Calculated properties

Compound & System & Method & Remark & Result \\
\hline
CH$_{4}$ on the mixed silicon/titanium-terminated Ti$_{5}$Si$_{3}$ (0001) surface & - & r²SCAN+rVV10//rev-vdW-DF2 & the same calculation in rev-vdW-DF2 missed its lab check; run without spin, with rev-vdW-DF2's change with spin added; the program warned about an electronic state & adsorbate binding energy (negative = attractive) -0.28 eV \\
Si2Cl6 adsorbed on Co/Si-terminated CoSi(100) precovered with 3.4 PF3 per nm² & 1.17 nm² cell & r²SCAN+rVV10//rev-vdW-DF2 & the same calculation in rev-vdW-DF2 missed its lab check on clean surfaces; the slab's lower magnetic state isn't used & adsorbate binding energy (negative = attractive) -1.22 eV \\
NH3 adsorbed on Mo(321) precovered with 3.6 N(CH3)2 per nm² & 1.11 nm² cell & r²SCAN+rVV10//rev-vdW-DF2 & the same calculation in rev-vdW-DF2 missed its lab check on clean surfaces & adsorbate binding energy (negative = attractive) -0.80 eV; adsorption energy difference from the bare surface (positive if weaker) 0.50 eV \\
AlH2(dmap) adsorbed on Al-terminated Ni2Al3(10-11) & dmap: 1-dimethylamino-2-propoxide & rev-vdW-DF2 & this method missed its lab check & adsorbate binding energy (negative = attractive) -2.55 eV; formation energy relative to Al(s), CH$_{4}$(g), H$_{2}$O(g), NH$_{3}$(g) and H$_{2}$(g) 1.18 eV \\
Zr(NMe2)4 adsorbed on fluorinated bixbyite In2O3(111), with 3.4 bridging F per nm² & coverage 0.56 per nm², intact & rev-vdW-DF2//r²SCAN+rVV10 & not checked against measurements; a bond of the surface opens & electronic adsorption energy ΔE$_{ads}$, exothermic negative -2.50 eV \\
PH3 adsorbed on GaN(10-10), with one NH2 on each top Ga and one H on each top N & coverage 1.01 per nm², intact & rev-vdW-DF2//r²SCAN+rVV10 & not checked against measurements & electronic adsorption energy ΔE$_{ads}$, exothermic negative -0.22 eV \\
OH on fluorinated α-Al$_{2}$O$_{3}$(0001) with a terminal F coverage of 5.1 nm⁻² and a bridging F coverage of 5.1 nm⁻² & molecular adsorption, coverage 0.73 nm⁻² & HSE06-D3//r²SCAN+rVV10 & not checked against measurements & electronic adsorption energy ΔE$_{ads}$, exothermic negative -0.82 eV \\
CoCp2 adsorbed on Si(100)-(2×1), with one F on each dimer atom & molecular adsorption, coverage 0.85 nm⁻² & rev-vdW-DF2//r²SCAN+rVV10 & not checked against measurements; the gap nearly closes, so it's sensitive to the cell and method & electronic adsorption energy ΔE$_{ads}$, exothermic negative -1.19 eV \\
CoCp2 adsorbed on bare rutile TiO2(110) & coverage 0.87 per nm², intact & r²SCAN+rVV10 & not checked against measurements; the gap nearly closes, so it's sensitive to the cell and method; depends on the slab's thickness & electronic adsorption energy ΔE$_{ads}$, exothermic negative -1.41 eV \\
HI adsorbed on Si-terminated tetragonal WSi2(112) precovered with 14.5 F per nm² & 1.24 nm² cell & rev-vdW-DF2 & this method missed its lab check on clean surfaces; the surface itself rearranges; the layer rearranges into a lower form than its reference; the layer has a lower arrangement that the search missed; may include a further rebuilding of the surface & adsorbate binding energy (negative = attractive) -0.24 eV \\
H$_{2}$ adsorbed on the Al/Cu-terminated (001) surface of η2-CuAl, indexed with b < c < a & - & r²SCAN+rVV10//rev-vdW-DF2 & the same calculation in rev-vdW-DF2 missed its lab check & adsorbate binding energy (negative = attractive) -0.05 eV \\
Hf(NEtMe)4 adsorbed on Si0.5Ge0.5(100), with OH on each dimer's Si and H on its Ge, on alternate sides of the row & molecular adsorption, coverage 0.41 nm⁻² & ωB97M-V//r²SCAN+rVV10 & not checked against measurements; one random arrangement of the alloy; at best metastable, as a reacted form is lower in r2SCAN+rVV10 & electronic adsorption energy ΔE$_{ads}$, exothermic negative -1.05 eV \\
EtSH adsorbed on GaAs(100)-(2×2), ending in As-S pairs & molecular adsorption, coverage 0.78 nm⁻² & ωB97M-V//r²SCAN+rVV10 & not checked against measurements & electronic adsorption energy ΔE$_{ads}$, exothermic negative -0.58 eV \\
adsorbed SiCl$_{2}$ on a bare monoclinic ZrO$_{2}$ (-111) surface & molecular adsorption, coverage 0.75 nm⁻² & r²SCAN+rVV10 & not checked against measurements & electronic adsorption energy ΔE$_{ads}$, exothermic negative -3.07 eV \\
SiH2Cl2 adsorbed on Si-terminated C54-TiSi2(111) precovered with 3.9 (Cp) per nm² & lateral cell area: 1.82 nm² & RPBE//rev-vdW-DF2 & the same calculation in rev-vdW-DF2 missed its lab check on clean surfaces; the layer has a lower arrangement that the search missed & adsorbate binding energy (negative = attractive) 0.21 eV \\
adsorbed H$_{2}$O$_{2}$ on a bare monoclinic HfO$_{2}$ (001) surface & molecular adsorption, coverage 0.95 nm⁻² & r²SCAN+rVV10 & the surface is metastable, as it has a lower form; at best metastable, as a reacted form is lower in r2SCAN+rVV10; a bond of the surface opens & electronic adsorption energy ΔE$_{ads}$, exothermic negative -1.80 eV \\
NO on Ru(0001) in the presence of preadsorbed acac (2.5 ligands/nm²) & 1.59 nm² cell, acac: acetylacetonate & rev-vdW-DF2 & this method missed its lab check on clean surfaces & adsorbate binding energy (negative = attractive) -2.82 eV \\
N$_{2}$ on pristine rutile-type SnO$_{2}$(110) & molecular adsorption, coverage 0.78 nm⁻² & rev-vdW-DF2//r²SCAN+rVV10 & depends on the slab's thickness & electronic adsorption energy ΔE$_{ads}$, exothermic negative -0.31 eV \\
RuCp2 adsorbed on hydroxylated MgO(111), with 13.1 bridging OH per nm² & coverage 1.09 per nm², intact & RPBE-D3//r²SCAN+rVV10 & not checked against measurements & electronic adsorption energy ΔE$_{ads}$, exothermic negative -0.74 eV \\
SiF$_{3}$I adsorbed on Si-terminated ZrSi$_{2}$(021) (axes c < a < b) & - & r²SCAN+rVV10//rev-vdW-DF2 & the same calculation in rev-vdW-DF2 missed its lab check & adsorbate binding energy (negative = attractive) -0.38 eV; ΔE$_{form}$ (ref. HF(g), SiH$_{4}$(g), HI(g), H$_{2}$(g)) -5.11 eV \\
Zn(C2H5)(acac) adsorbed on Pt(111) & acac: acetylacetonate & optB88-vdW//rev-vdW-DF2 & the same calculation in rev-vdW-DF2 missed its lab check; a bond is so stretched that an adsorbate may be little more than its pieces; a pose with a barely broken bond is lower; some starts fell apart, so it may be short-lived & adsorbate binding energy (negative = attractive) -2.47 eV; formation energy relative to Zn(s), CH$_{4}$(g), H$_{2}$O(g) and H$_{2}$(g) 4.31 eV \\
SiH3OC(CH3)(CHC(CH3)(O)) adsorbed on Ni/Si-terminated NiSi(010) (axes b < a < c) & - & optB88-vdW//rev-vdW-DF2 & the same calculation in rev-vdW-DF2 missed its lab check; a lower, chelated state may have been missed & adsorbate binding energy (negative = attractive) -2.91 eV; ΔE$_{form}$ (ref. CH$_{4}$(g), H$_{2}$O(g), SiH$_{4}$(g), H$_{2}$(g)) 2.08 eV \\
CoCp2 adsorbed on bare Ir(111) & molecular adsorption, coverage 0.98 nm⁻² & r²SCAN+rVV10 & this method missed its lab check; partly dissociated, with a bond stretched by over 18% & electronic adsorption energy ΔE$_{ads}$, exothermic negative -2.84 eV \\
Ni(iPr-amd)2 adsorbed on Al/Ni-terminated NiAl(110) precovered with 12.2 Al per nm² & 1.64 nm² cell, iPr-amd: N,N'-diisopropylacetamidinate & optB88-vdW//rev-vdW-DF2 & the same calculation in rev-vdW-DF2 missed its lab check on clean surfaces; the surface itself rearranges & adsorbate binding energy (negative = attractive) -3.86 eV \\